Calculated properties

compound & system & theory & result \\
\hline
fourth intermediate in the aqueous cleavage of the Si-N bond of Si(NHSiH3)F2-NHSiH3 (a cluster model of silicon nitride) by two HF & 3 further explicit waters, etchant at 1 mol/L, its parts already together, associative path; at this point: adduct & ωB97M-V/SMD//B3LYP-D4 & Wiberg index of the scissile Si–N bond to the leaving group 0.47; IAO charge on the central Si atom 1.92 e; charge of the departing N atom in the intrinsic atomic orbital basis -0.92 e; Si–O Wiberg index for the newly created bond 0.45 \\
the third transition state in the aqueous cleavage of the Si-N bond of Si(NHSiH3)2(OH)-NHSiH3 (a cluster model of silicon nitride) by HO2⁻ (keeping its O-O bond) & 3 further explicit waters, etchant at 1 mol/L, associative path; at this point: Si-N breaks & ωB97M-V/SMD//B3LYP-D4 & Wiberg index of the scissile Si–N bond to the leaving group 0.15; IAO charge on the central Si atom 1.78 e; charge of the departing N atom in the intrinsic atomic orbital basis -0.99 e \\
the first intermediate in the aqueous cleavage of the Si-N bond of SiF3-NHBH2 (a cluster model of SiBN) by HF2⁻ & 3 further explicit waters, etchant at 1 mol/L, associative path; at this point: adduct & ωB97M-V/SMD//B3LYP-D4 & Wiberg index of the scissile Si–N bond to the leaving group 0.69; IAO charge on the central Si atom 2.02 e; charge of the departing N atom in the intrinsic atomic orbital basis -0.97 e \\